Simulation summary

## monoclinic Ti₄RuGe (space group Pm)
r2SCAN meta-GGA results
crystal density: 6.25 g/cm3
decomposition energy ΔE_d (compound minus competing phases): 182 meV/atom
atomization energy per atom: 5.26 eV atom⁻¹
density of states at the Fermi level: 0.92 per eV per atom

## monoclinic Mn₃S₄ (space group C2/m)
r2SCAN+rVV10 results
crystal density: 3.47 g/cm3
decomposition energy ΔE_d (compound minus competing phases): 108 meV/atom
atomization energy per atom: 4.11 eV atom⁻¹
density of states at the Fermi level: 0.33 per eV per atom

## trigonal MgScN (space group P3m1)
r2SCAN meta-GGA results
crystal density: 2.74 g/cm3
decomposition energy ΔE_d (compound minus competing phases): 331 meV/atom
atomization energy per atom: 4.63 eV atom⁻¹
density of states at the Fermi level: 0.20 per eV per atom

## orthorhombic NbPdS₃ (space group Pmc2₁)
r2SCAN+rVV10 results
crystal density: 5.16 g/cm3
decomposition energy ΔE_d (compound minus competing phases): 42 meV/atom
atomization energy per atom: 4.98 eV atom⁻¹

## monoclinic SrAg₅Bi₃ (space group P2₁/m)
r2SCAN meta-GGA results
crystal density: 9.18 g/cm3
decomposition energy ΔE_d (compound minus competing phases): 32 meV/atom
atomization energy per atom: 2.76 eV atom⁻¹
density of states at the Fermi level: 0.29 per eV per atom

## BaTiP2 (space group C2/m)
r2SCAN meta-GGA results
crystal density: 4.09 g/cm3
decomposition energy ΔE_d (compound minus competing phases): 242 meV/atom
atomization energy per atom: 4.41 eV atom⁻¹
density of states at the Fermi level: 0.09 per eV per atom

## monoclinic ScInN₂ (space group P2/m)
r2SCAN meta-GGA results
crystal density: 5.82 g/cm3
decomposition energy ΔE_d (compound minus competing phases): 144 meV/atom
atomization energy per atom: 5.00 eV atom⁻¹

## orthorhombic Mn₂C (space group Pnnm)
DFT (PBEsol) results
crystal density: 7.41 g/cm3
decomposition energy ΔE_d (compound minus competing phases): 84 meV/atom
density of states at the Fermi level: 1.12 per eV per atom

## FrWCl7 (space group P-1)
r2SCAN meta-GGA results
crystal density: 3.53 g/cm3
decomposition energy ΔE_d (compound minus competing phases): 16 meV/atom

## monoclinic Co₂CuGe₃ (space group P2₁/c)
r2SCAN meta-GGA results
crystal density: 8.21 g/cm3
decomposition energy ΔE_d (compound minus competing phases): 61 meV/atom
atomization energy per atom: 4.17 eV atom⁻¹
density of states at the Fermi level: 0.30 per eV per atom

## monoclinic Mg₃O₂(TeO₃) (space group P2₁)
r2SCAN+rVV10 results
crystal density: 4.21 g/cm3
decomposition energy ΔE_d (compound minus competing phases): 90 meV/atom
atomization energy per atom: 4.82 eV atom⁻¹

## orthorhombic Co₃Si₅ (space group Cmcm)
r2SCAN meta-GGA results
crystal density: 5.52 g/cm3
atomization energy per atom: 5.08 eV atom⁻¹
density of states at the Fermi level: 0.215 per eV per atom

## monoclinic Ta₃Ni₂Ga (space group C2/m)
r2SCAN meta-GGA results
crystal density: 13.91 g/cm3
decomposition energy ΔE_d (compound minus competing phases): 1 meV/atom
atomization energy per atom: 6.33 eV atom⁻¹
density of states at the Fermi level: 0.68 per eV per atom

## TiCr2In (space group P4/nmm)
r2SCAN meta-GGA results
crystal density: 6.67 g/cm3
decomposition energy ΔE_d (compound minus competing phases): 135 meV/atom
atomization energy per atom: 3.51 eV atom⁻¹
density of states at the Fermi level: 0.38 per eV per atom

## hexagonal Pd₃Tl (space group P6₃/mmc)
DFT-LDA results
crystal density: 13.86 g/cm3
decomposition energy ΔE_d (compound minus competing phases): 30 meV/atom
density of states at the Fermi level: 0.71 per eV per atom

## tetragonal Ga₂Te (space group I4₁/amd)
r2SCAN+rVV10 results
crystal density: 5.31 g/cm3
atomization energy per atom: 3.08 eV atom⁻¹
density of states at the Fermi level: 0.007 per eV per atom